Calculations on Co on Zr's site in monoclinic ZrO2 in P21/c (charge 0, spin 5/2, about C1 symmetry, nucleus: Zr with 7 O at 2.05 to 2.26 Å, 3.8 Å from the atom with the most spin) with HSE06 (remark: hardly checked against measurements for such a metal; the isotropic part lacks core polarization) yield a ⁹¹Zr dipolar hyperfine term T (A∥ = a$_{iso}$ + 2T) of -0.60 MHz.